Calculated properties

Hg2GeSiAs4 (I-4), As vacancy / r2SCAN+rVV10 with HSE06 band edges (remark: further charges may be stable) / unpaired-spin count for q = 0: 1 / unpaired-spin count for q = -1: 0.00
Sr6SeS5 (C2/m), Fe on Sr's site, site 8j at 0.25 0.33 0.75 / r2SCAN+rVV10 with HSE06 band edges / unpaired-spin count for q = +1: 5 / unpaired-spin count for q = 0: 4 / unpaired-spin count for q = -1: 3